Computed values

The reaction Al(Me2amd)2* + H(Me2amd)(g) → Al(Me2amd)3* + H* (on O) (Me2amd = N,N'-dimethylacetamidinate) at a top Al atom (originally bonded to 3 O) on unmodified α-Al2O3(0001) surface (lateral cell area of 1.37 nm²) was studied in rev-vdW-DF2//r²SCAN+rVV10 (remark: not checked against measurements; a state may be metastable), where its reaction energy of ligand uptake equals 0.14 eV.